Relaxed structures from a DFT study of an In vacancy near the interface of Al2O3 on In0.5Ga0.5As(110)

They can include metastable forms and reference structures, such as a clean host or a free molecule. Learned potentials proposed many of the starting structures, and made any amorphous part.

A periodic cell (Al60As54Ga30H4In23O90, charge +2, net moment 1 μB), relaxed in r2SCAN:
261
Lattice="11.849 0 0 0 12.4576 0 0.4713 -0.3127 30.4117" pbc="T T T"
As 1.639 4.14 0.218
As 1.639 8.232 0.177
As 7.303 8.254 0.186
As 1.65 12.43 0.299
As 7.777 4.14 0.424
Ga 3.087 6.194 0.521
Ga 9.034 1.894 0.602
Ga 8.856 6.453 0.623
Ga 8.888 10.027 0.706
Ga 2.759 10.293 0.795
As 7.682 12.288 0.803
Ga 2.744 2.095 0.887
H 8.51 12.298 2.072
In 0.161 4.127 2.373
In 0.268 8.229 2.403
In 6.082 4.17 2.478
As 10.421 6.215 2.511
In 6.053 8.182 2.499
In 0.164 12.341 2.457
As 10.471 2.01 2.58
As 4.385 6.149 2.644
As 10.427 10.239 2.612
As 4.433 10.259 2.601
In 5.826 -0.025 2.719
As 4.399 2.146 2.698
Ga 9.015 2.054 4.58
As 7.644 4.104 4.598
Ga 9.057 6.14 4.569
As 1.739 8.229 4.596
As 7.672 8.21 4.604
Ga 9.01 10.305 4.638
As 1.728 12.368 4.597
As 7.642 -0.04 4.665
Ga 2.977 2.043 4.747
As 1.527 4.119 4.724
Ga 3.075 6.152 4.726
Ga 3.1 10.295 4.665
As 10.458 2.145 6.638
As 10.471 6.047 6.649
In 0.153 -0.025 6.656
In 6.09 4.125 6.719
In 0.154 8.233 6.656
In 6.072 8.206 6.686
As 4.502 10.312 6.695
As 10.399 10.333 6.689
In 6.088 -0.06 6.758
As 4.458 2.047 6.753
As 4.427 6.14 6.776
As 0.169 4.1 6.851
As 7.73 8.219 8.727
Ga 3.145 10.282 8.742
As 7.727 -0.019 8.793
Ga 9.095 2.066 8.765
As 7.692 4.093 8.791
Ga 9.087 6.133 8.767
Ga 3.054 6.207 8.833
As 1.712 8.269 8.758
Ga 9.057 10.331 8.756
As 1.709 12.336 8.779
Ga 3.37 1.614 8.861
As 4.496 6.162 10.822
In 6.129 8.221 10.819
As 4.549 10.318 10.755
As 10.385 10.348 10.828
In 0.169 -0.056 10.909
In 6.132 -0.048 10.893
As 4.503 2.034 10.943
As 10.431 2.032 10.851
In 6.117 4.117 10.888
As 10.42 6.223 10.857
In 0.178 8.306 10.876
In 11.944 4.138 11.037
Ga 3.228 10.312 12.839
Ga 8.958 10.353 12.848
As 1.801 -0.113 12.942
As 1.861 4.095 12.933
Ga 3.183 6.203 12.89
As 7.661 8.231 12.937
As 1.807 8.265 12.91
As 7.646 0 13.006
Ga 9.03 2.047 12.981
As 7.651 4.115 13.006
Ga 9.038 6.175 12.975
Ga 3.146 1.961 13.054
As 4.633 10.394 14.839
In 11.881 -0.123 14.888
As 10.29 10.287 14.857
As 10.486 2.041 14.98
In 12.065 4.096 15.027
As 4.427 6.167 14.992
As 10.475 6.18 14.995
In 6.051 8.216 15.039
In 11.986 8.339 14.95
In 6.053 4.09 15.14
As 4.49 2.009 15.162
In 6.265 0.004 15.302
Ga 2.643 6.467 16.691
Ga 3.089 10.35 16.718
As 1.657 -0.076 16.906
Ga 8.925 10.261 16.922
Ga 2.819 2.054 17.029
As 7.958 3.827 16.986
Ga 9.041 6.023 17.019
As 1.448 8.527 17.134
As 7.594 8.065 17.164
Ga 9.647 1.742 17.349
As 1.521 4.279 17.296
As 7.826 -0.021 17.424
H 4.079 10.503 17.939
H 7.154 4.011 18.255
O 3.591 6.632 18.337
O 10.326 9.992 18.279
O 10.859 2.836 18.452
O 3.397 1.455 18.893
O 9.977 5.553 18.851
O 10.474 0.505 18.999
O 4.987 4.06 19.144
Al 11.35 4.458 19.119
Al 10.964 11.35 19.205
Al 2.099 0.137 19.287
Al 3.802 5.28 19.417
Al 3.85 7.84 19.592
Al 7.026 8.44 19.618
O 5.151 9.019 19.568
Al 9.728 9.099 19.715
O 8.037 9.871 19.673
O 0.777 11.187 19.714
O 8.746 7.657 19.861
Al 11.17 1.832 19.97
Al 4.021 2.679 19.997
O 6.254 11.561 20.061
O 2.767 4.082 20.225
Al 8.987 6.025 20.249
O 3.183 11.264 20.227
O 1.102 1.359 20.269
O 2.274 8.355 20.345
Al 4.842 10.606 20.323
O 5.925 2.287 20.421
Al 6.241 4.002 20.413
O 0.685 5.682 20.396
O 7.34 5.378 20.533
O 4.511 6.497 20.54
Al 1.86 10.101 20.528
O 10.914 3.602 20.744
O 11.268 8.537 20.654
Al 6.296 0.663 20.773
O 10.057 10.75 20.753
Al 8.077 11.188 20.767
Al 0.763 7.382 20.893
O 8.031 0.515 21.103
O 6.686 7.941 21.39
Al 1.652 4.605 21.496
Al 5.93 6.315 21.619
O 10.652 1.176 21.677
O 3.535 2.143 21.677
Al 1.847 1.777 21.802
O 5.44 4.493 21.928
O 9.806 5.929 21.868
Al 11.155 9.948 21.973
O 5.214 0.396 22.082
O 1.163 9.964 22.146
O 4.954 10.172 22.095
Al 8.993 1.397 22.231
Al 10.179 4.195 22.247
O 7.737 10.475 22.395
O 1.122 3.193 22.522
Al 6.433 9.246 22.549
O 8.717 3.132 22.608
O 2.61 5.435 22.716
O 0.545 7.065 22.701
O 1.398 0.491 22.962
Al 4.8 1.96 23.005
Al 10.603 7.146 23.003
Al 11.45 0.411 23.057
O 5.182 6.59 23.183
O 10.395 8.874 23.173
Al 4.731 11.587 23.239
O 11.009 11.234 23.3
Al 4.311 5.022 23.35
O 8.912 0.428 23.713
O 11.108 4.383 23.72
Al 1.935 9.655 23.712
O 2.863 8.173 23.825
O 6.424 1.95 23.896
Al 1.94 6.61 23.916
Al 7.928 11.376 23.953
Al 7.564 3.289 24.114
O 4.249 3.406 24.052
O 3.183 10.879 24.134
O 4.065 0.724 24.169
O 6.106 8.737 24.184
O 6.226 11.669 24.196
Al 0.44 2.99 24.299
O 11.156 1.553 24.363
Al 4.5 7.649 24.406
Al 2.321 0.563 24.492
O 10.096 6.709 24.624
Al 10.687 10.028 24.6
O 6.887 4.742 24.659
O 3.575 6.021 24.917
O 0.666 9.669 24.911
O 2.033 2.235 24.974
O 8.835 10.259 24.96
Al 9.483 1.271 25.228
Al 5.971 0.65 25.281
Al 11.201 5.333 25.262
O 8.795 2.91 25.35
O 0.88 6.388 25.392
Al 3.672 2.785 25.588
O 12.049 3.833 25.86
Al 6.525 8.51 25.901
O 2.025 -0.211 26.039
O 7.69 0.455 25.965
Al 3.299 11.014 25.969
O 7.492 7.009 26.072
O 4.791 8.177 26.131
Al 9.242 7.028 26.156
Al 6.818 5.309 26.288
O 4.901 11.465 26.321
O 4.993 1.799 26.352
O 10.746 10.315 26.38
Al 3.758 5.608 26.648
O 2.968 3.985 26.747
O 10.172 5.647 26.765
O 2.492 9.704 26.829
Al 0.629 9.939 26.767
Al 8.95 10.096 26.787
O 10.065 1.409 26.881
O 7.104 9.816 26.934
O 5.347 5.43 27.098
Al 1.158 6.808 27.14
Al 8.954 3.043 27.153
Al 1.294 3.663 27.234
O 9.418 8.366 27.289
O 2.874 6.956 27.445
O 7.703 4.305 27.483
Al 3.709 8.562 27.522
O 12.125 8.267 27.59
Al 7.884 0.333 27.729
Al 5.724 10.728 27.705
Al 1.731 0.321 27.801
O 0.921 1.98 27.83
O 0.721 5.258 27.957
O 0.474 11.46 27.968
O 9.044 11.462 27.985
Al 4.929 1.206 28.096
Al 11.061 1.853 28.241
O 6.25 -0.128 28.315
O 3.357 0.555 28.257
O 8.007 1.985 28.275
O 10.369 3.499 28.326
Al 10.832 5.199 28.347
O 4.7 9.579 28.504
Al 10.637 8.247 28.614
Al 6.909 3.318 28.841
Al 10.694 11.474 28.773
O 5.392 2.564 29.052
O 10.479 6.596 29.355
O 10.666 0.705 29.506
O 10.545 9.805 29.494
H 4.665 5.861 29.824

A periodic cell (Al60As54Ga30H4In23O90, charge +3), relaxed in HSE06:
261
Lattice="11.849 0 0 0 12.4576 0 0.4713 -0.3127 30.4117" pbc="T T T"
As 1.664 4.146 0.224
As 1.666 8.221 0.182
As 7.307 8.247 0.187
As 1.674 12.427 0.295
As 7.785 4.125 0.414
Ga 3.116 6.191 0.524
Ga 9.049 1.887 0.576
Ga 8.866 6.445 0.602
Ga 8.905 10.018 0.689
Ga 2.779 10.29 0.798
As 7.72 12.28 0.83
Ga 2.768 2.094 0.881
H 8.569 12.291 2.088
In 0.173 4.123 2.354
In 0.28 8.223 2.384
In 0.189 12.34 2.439
In 6.104 4.158 2.466
As 10.44 6.209 2.496
In 6.072 8.18 2.495
As 10.496 2.004 2.56
As 10.458 10.239 2.594
As 4.466 10.258 2.603
In 5.853 -0.027 2.711
As 4.428 2.139 2.699
As 4.419 6.14 2.65
Ga 9.045 2.051 4.557
As 7.665 4.097 4.586
Ga 9.081 6.131 4.551
As 1.756 8.238 4.577
As 7.715 8.215 4.58
Ga 9.05 10.31 4.62
As 1.746 12.365 4.588
As 7.67 -0.041 4.656
Ga 2.997 2.037 4.734
As 1.53 4.108 4.72
Ga 3.06 6.154 4.694
Ga 3.13 10.301 4.657
In 0.181 -0.037 6.642
As 10.495 2.142 6.63
As 10.497 6.027 6.637
In 0.167 8.217 6.612
In 6.125 -0.064 6.744
As 4.487 2.039 6.744
In 6.147 4.084 6.718
As 4.52 6.144 6.697
In 6.144 8.245 6.654
As 4.531 10.314 6.694
As 10.428 10.324 6.687
As 0.185 4.088 6.832
As 7.75 8.209 8.731
Ga 3.173 10.313 8.743
As 7.743 -0.034 8.792
Ga 9.118 2.046 8.754
As 7.725 4.079 8.788
Ga 9.113 6.123 8.755
Ga 3.447 6.65 8.784
As 1.701 8.307 8.752
Ga 9.084 10.319 8.755
As 1.713 12.33 8.782
Ga 3.44 1.545 8.858
In 6.168 8.23 10.838
As 4.569 10.312 10.763
As 10.408 10.319 10.831
In 0.197 -0.095 10.931
In 6.152 -0.054 10.896
As 10.394 1.943 10.878
In 6.156 4.073 10.871
As 4.537 6.141 10.857
As 10.419 6.213 10.867
In 0.196 8.276 10.912
As 4.513 2.024 10.956
In 11.767 4.066 11.278
As 1.865 4.083 12.949
Ga 3.153 6.219 12.914
As 1.808 8.279 12.931
Ga 3.25 10.317 12.856
Ga 8.971 10.341 12.86
As 1.801 -0.126 12.967
As 7.627 -0.036 13.025
Ga 9.004 2.005 13.014
As 7.651 4.098 13.002
Ga 9.025 6.172 12.99
As 7.657 8.227 12.964
Ga 3.151 1.939 13.079
In 11.879 -0.13 14.921
As 10.294 10.284 14.871
As 4.638 10.383 14.861
As 10.489 2.035 14.991
As 4.431 6.154 14.992
As 10.466 6.166 15
In 11.966 8.324 14.961
In 6.058 4.081 15.135
In 12.067 4.091 15.057
In 6.045 8.208 15.066
As 4.497 2.005 15.173
In 6.255 -0.007 15.323
Ga 2.639 6.453 16.703
Ga 3.07 10.319 16.724
As 1.677 -0.082 16.905
Ga 8.921 10.263 16.942
Ga 2.821 2.056 17.047
As 7.945 3.829 16.977
Ga 9.027 6.024 17.037
As 1.426 8.504 17.131
As 7.591 8.074 17.178
As 1.513 4.269 17.311
As 7.823 -0.017 17.429
Ga 9.646 1.734 17.365
H 4.053 10.444 17.954
H 7.097 4.015 18.215
O 3.587 6.635 18.342
O 10.316 9.998 18.294
O 10.839 2.843 18.461
O 3.383 1.467 18.898
O 9.954 5.557 18.854
O 10.477 0.51 18.991
Al 11.325 4.463 19.136
O 4.98 4.066 19.152
Al 10.953 11.355 19.223
Al 2.087 0.139 19.296
Al 3.804 5.292 19.43
Al 3.841 7.851 19.592
Al 7.015 8.453 19.636
O 5.144 9.029 19.579
Al 9.715 9.11 19.731
O 8.027 9.881 19.687
O 0.77 11.192 19.714
O 8.733 7.667 19.859
Al 11.162 1.837 19.975
Al 4.008 2.69 20.005
O 6.241 11.572 20.07
O 2.759 4.098 20.224
O 3.172 11.264 20.224
O 1.091 1.364 20.271
Al 8.97 6.037 20.256
O 2.258 8.36 20.334
Al 4.833 10.615 20.339
O 5.911 2.297 20.433
Al 6.225 4.012 20.427
O 0.669 5.688 20.394
O 7.327 5.383 20.537
O 4.507 6.514 20.539
Al 1.849 10.104 20.527
O 10.896 3.606 20.746
O 11.253 8.541 20.664
Al 6.282 0.673 20.784
O 10.049 10.752 20.762
Al 8.056 11.196 20.782
Al 0.75 7.388 20.894
O 8.017 0.522 21.11
O 6.678 7.951 21.4
Al 1.641 4.618 21.494
Al 5.918 6.326 21.623
O 10.638 1.182 21.672
O 3.519 2.152 21.677
Al 1.832 1.789 21.802
O 5.424 4.511 21.929
O 9.796 5.937 21.867
Al 11.15 9.95 21.983
O 5.192 0.404 22.083
O 1.156 9.964 22.145
O 4.945 10.183 22.106
Al 8.983 1.407 22.232
Al 10.165 4.203 22.249
O 7.723 10.485 22.407
O 1.11 3.207 22.514
O 8.706 3.138 22.611
Al 6.421 9.256 22.56
O 2.597 5.446 22.713
O 0.537 7.068 22.697
O 1.382 0.508 22.962
Al 4.783 1.968 23.003
Al 10.599 7.153 23.001
Al 11.435 0.42 23.053
O 5.165 6.598 23.183
O 10.397 8.88 23.186
Al 4.719 11.598 23.245
Al 4.295 5.033 23.347
O 11.008 11.242 23.3
O 8.907 0.436 23.71
O 11.101 4.39 23.712
Al 1.923 9.665 23.714
O 2.848 8.183 23.83
O 6.409 1.959 23.89
Al 1.931 6.619 23.912
O 4.237 3.415 24.044
Al 7.916 11.392 23.965
Al 7.551 3.293 24.115
O 3.166 10.896 24.13
O 4.052 0.736 24.17
O 6.094 8.736 24.188
O 6.214 11.682 24.197
Al 0.428 2.998 24.286
O 11.142 1.565 24.353
Al 4.486 7.655 24.403
Al 2.309 0.572 24.486
O 10.085 6.707 24.616
Al 10.683 10.044 24.606
O 6.877 4.74 24.665
O 3.561 6.028 24.91
O 0.658 9.689 24.915
O 2.021 2.243 24.968
O 8.838 10.281 24.962
Al 9.475 1.285 25.217
Al 5.96 0.668 25.269
Al 11.194 5.339 25.25
O 8.78 2.915 25.35
O 0.87 6.393 25.385
Al 3.662 2.788 25.576
O 12.039 3.839 25.845
Al 6.513 8.498 25.901
O 2.016 -0.199 26.033
O 7.676 0.462 25.951
Al 3.284 11.024 25.964
O 7.482 7.001 26.071
Al 9.229 7.023 26.142
O 4.78 8.171 26.127
O 4.978 1.801 26.347
Al 6.803 5.303 26.291
O 4.884 11.463 26.317
O 10.74 10.313 26.393
Al 3.749 5.615 26.639
O 2.961 3.99 26.733
O 10.163 5.647 26.751
O 2.484 9.712 26.824
Al 0.625 9.942 26.767
Al 8.939 10.092 26.78
O 10.052 1.41 26.869
O 7.095 9.808 26.924
Al 8.937 3.039 27.15
O 5.333 5.432 27.096
Al 1.15 6.807 27.13
Al 1.287 3.666 27.208
O 9.407 8.361 27.272
O 2.863 6.961 27.439
O 7.682 4.291 27.486
Al 3.7 8.566 27.509
O 12.123 8.266 27.587
Al 7.869 0.329 27.71
Al 5.713 10.722 27.689
Al 1.723 0.332 27.785
O 0.912 1.99 27.822
O 0.715 5.253 27.945
O 0.472 11.47 27.963
O 9.027 11.462 27.973
Al 4.917 1.193 28.083
Al 11.051 1.858 28.22
O 6.241 -0.137 28.301
O 3.342 0.557 28.261
O 8.001 1.974 28.273
O 10.355 3.5 28.315
Al 10.826 5.197 28.323
O 4.694 9.574 28.494
Al 10.627 8.245 28.59
Al 10.682 11.474 28.739
Al 6.897 3.298 28.835
O 5.388 2.538 29.053
O 10.472 6.592 29.337
O 10.658 0.708 29.485
O 10.535 9.804 29.472
H 4.712 5.859 29.839

A periodic cell (Al60As54Ga30H4In23O90, charge +2, net moment 1 μB), relaxed in HSE06:
261
Lattice="11.849 0 0 0 12.4576 0 0.4713 -0.3127 30.4117" pbc="T T T"
As 1.798 4.133 0.219
As 7.388 8.249 0.194
As 1.708 8.25 0.187
As 1.702 12.409 0.315
As 7.852 4.112 0.421
Ga 3.168 6.254 0.509
Ga 9.102 1.86 0.61
Ga 8.926 6.433 0.631
Ga 8.988 10.014 0.703
Ga 2.847 10.3 0.839
As 7.778 12.251 0.849
Ga 2.844 2.04 0.902
In 0.04 4.086 2.058
H 8.606 12.256 2.121
In 0.336 8.217 2.397
In 6.21 4.123 2.508
In 6.182 8.222 2.513
In 0.257 12.299 2.493
As 10.536 1.956 2.636
As 4.544 6.152 2.581
As 10.48 6.213 2.571
As 10.495 10.217 2.633
As 4.518 2.121 2.67
As 4.509 10.256 2.654
In 5.926 12.416 2.764
As 7.717 4.084 4.643
As 1.737 8.244 4.625
As 7.734 8.197 4.648
As 1.763 12.361 4.64
As 7.705 -0.048 4.726
Ga 3.056 2.026 4.709
Ga 9.101 2.043 4.696
Ga 9.124 6.119 4.68
Ga 3.478 6.574 4.68
Ga 3.138 10.312 4.714
Ga 9.071 10.297 4.673
As 0.189 4.062 6.559
In 0.188 -0.06 6.721
In 6.112 4.036 6.724
In 0.159 8.197 6.728
In 6.132 8.235 6.738
As 4.522 10.303 6.741
As 10.424 10.309 6.727
In 6.093 -0.055 6.8
As 4.46 2.011 6.751
As 10.495 2.12 6.802
As 10.49 6.01 6.797
As 4.52 6.127 6.788
As 1.542 4.073 8.675
As 1.727 -0.085 8.811
As 7.698 -0.048 8.846
Ga 3.042 2.01 8.787
As 7.644 4.071 8.838
Ga 2.997 6.162 8.758
As 7.717 8.209 8.8
As 1.715 8.263 8.795
Ga 3.125 10.317 8.79
Ga 9.048 10.317 8.803
Ga 9.046 2.041 8.887
Ga 9.045 6.108 8.88
As 4.417 6.122 10.781
In 6.042 8.189 10.848
As 4.511 10.308 10.803
In 11.986 -0.076 10.907
In 6.031 -0.02 10.903
As 4.391 2.028 10.876
As 10.374 1.99 10.948
In 6.025 4.065 10.917
In 11.932 4.07 10.916
As 10.385 6.164 10.936
In 11.973 8.252 10.897
As 10.367 10.319 10.864
As 1.754 4.078 12.929
Ga 3.098 6.16 12.875
As 1.758 8.249 12.917
Ga 3.168 10.311 12.879
Ga 8.88 10.341 12.858
As 1.754 -0.107 12.951
As 7.553 -0.021 13.016
Ga 3.097 1.988 13.025
Ga 8.956 2.012 13.013
As 7.583 4.093 13.012
Ga 8.966 6.156 12.993
As 7.583 8.209 12.953
In 11.835 -0.132 14.89
In 11.911 8.309 14.93
As 10.244 10.28 14.854
As 4.568 10.375 14.892
As 10.447 2.032 14.986
In 12.021 4.091 15.03
As 4.369 6.151 14.977
As 10.411 6.156 15
As 4.44 1.996 15.147
In 5.989 4.078 15.134
In 5.987 8.203 15.06
In 6.203 -0.012 15.32
Ga 2.59 6.45 16.689
Ga 2.981 10.279 16.735
As 1.615 -0.096 16.911
Ga 8.902 10.267 16.933
Ga 2.782 2.037 17.018
As 7.896 3.835 16.972
Ga 8.991 6.027 17.021
As 1.332 8.466 17.13
As 7.558 8.074 17.172
Ga 9.573 1.761 17.313
As 1.472 4.255 17.306
As 7.788 -0.018 17.433
H 3.923 10.353 18.006
H 7.098 3.985 18.249
O 3.562 6.645 18.324
O 10.309 9.991 18.289
O 10.777 2.817 18.446
O 9.941 5.543 18.844
O 3.374 1.46 18.885
O 10.455 0.486 19.015
O 4.961 4.07 19.132
Al 11.303 4.431 19.077
Al 10.961 11.344 19.206
Al 2.082 0.141 19.281
Al 3.778 5.294 19.402
Al 3.841 7.858 19.568
Al 7.017 8.451 19.619
O 5.146 9.033 19.584
Al 9.716 9.109 19.726
O 8.027 9.878 19.69
O 0.772 11.183 19.722
O 8.738 7.665 19.859
Al 11.149 1.821 19.951
Al 4.001 2.689 19.98
O 6.245 11.57 20.073
O 2.756 4.092 20.221
Al 8.972 6.034 20.244
O 3.18 11.283 20.244
O 1.085 1.362 20.261
O 2.271 8.375 20.333
Al 4.836 10.617 20.339
O 5.913 2.303 20.409
Al 6.217 4.021 20.392
O 0.693 5.713 20.407
O 7.323 5.388 20.529
O 4.503 6.511 20.514
Al 1.864 10.114 20.528
O 10.924 3.608 20.723
O 11.253 8.54 20.675
Al 6.295 0.681 20.758
O 10.051 10.746 20.763
Al 8.07 11.201 20.771
Al 0.766 7.403 20.89
O 8.024 0.527 21.107
O 6.679 7.951 21.39
Al 1.639 4.625 21.481
Al 5.916 6.327 21.597
O 10.647 1.195 21.675
O 3.53 2.146 21.662
Al 1.84 1.792 21.781
O 5.421 4.508 21.91
O 9.805 5.939 21.858
Al 11.156 9.953 21.975
O 5.229 0.421 22.084
O 1.165 9.968 22.145
O 4.959 10.193 22.112
Al 8.993 1.411 22.225
Al 10.191 4.207 22.223
O 7.734 10.488 22.403
O 1.125 3.206 22.51
Al 6.434 9.256 22.546
O 8.729 3.145 22.604
O 2.599 5.446 22.711
O 0.55 7.089 22.703
Al 11.451 0.426 23.043
O 1.397 0.514 22.954
Al 4.802 1.983 22.982
Al 10.609 7.163 22.984
O 5.173 6.597 23.164
O 10.407 8.889 23.192
Al 4.745 11.615 23.24
Al 4.296 5.035 23.321
O 11.022 11.249 23.298
O 8.916 0.443 23.708
O 11.117 4.393 23.697
Al 1.94 9.673 23.705
O 2.867 8.192 23.829
O 6.432 1.982 23.886
Al 1.942 6.629 23.901
O 4.255 3.423 24.032
Al 7.935 11.392 23.952
Al 7.586 3.31 24.104
O 3.178 10.912 24.122
O 4.073 0.753 24.161
O 6.116 8.733 24.179
O 6.236 11.698 24.205
Al 0.445 2.999 24.268
O 11.161 1.565 24.35
Al 4.505 7.654 24.392
Al 2.331 0.572 24.473
O 10.102 6.711 24.605
Al 10.704 10.052 24.602
O 6.917 4.753 24.667
O 3.578 6.034 24.9
O 0.681 9.701 24.914
O 2.037 2.243 24.967
O 8.858 10.296 24.965
Al 6.004 0.704 25.249
Al 9.497 1.289 25.21
Al 11.211 5.344 25.232
O 8.807 2.921 25.347
O 0.888 6.394 25.379
Al 3.684 2.784 25.559
O 12.054 3.843 25.827
Al 6.533 8.502 25.892
O 2.043 -0.191 26.029
O 7.701 0.484 25.956
Al 3.298 11.02 25.953
O 7.505 7.007 26.074
Al 9.253 7.029 26.133
O 4.801 8.171 26.117
O 5.003 1.804 26.34
Al 6.83 5.307 26.294
O 4.892 11.445 26.324
O 10.762 10.313 26.394
Al 3.774 5.616 26.623
O 2.987 3.989 26.718
O 10.189 5.655 26.743
O 2.504 9.71 26.822
Al 0.648 9.942 26.764
Al 8.961 10.094 26.78
O 10.078 1.41 26.864
O 7.118 9.808 26.922
Al 8.962 3.037 27.145
O 5.356 5.437 27.09
Al 1.174 6.802 27.121
Al 1.31 3.663 27.178
O 9.433 8.361 27.272
O 2.887 6.958 27.434
O 7.708 4.29 27.491
Al 3.724 8.565 27.502
O 12.15 8.261 27.582
Al 7.891 0.33 27.711
Al 5.731 10.717 27.687
Al 1.751 0.342 27.772
O 0.935 1.998 27.817
O 0.745 5.244 27.937
O 0.501 11.478 27.957
O 9.052 11.464 27.977
Al 4.943 1.199 28.075
Al 11.074 1.859 28.216
O 6.261 -0.137 28.296
O 3.361 0.583 28.268
O 8.037 1.971 28.279
O 10.382 3.502 28.307
Al 10.854 5.198 28.311
O 4.724 9.56 28.494
Al 10.654 8.241 28.587
Al 10.713 11.475 28.737
Al 6.94 3.293 28.846
O 5.425 2.542 29.047
O 10.516 6.587 29.338
O 10.697 0.71 29.487
O 10.586 9.804 29.464
H 4.743 5.862 29.808
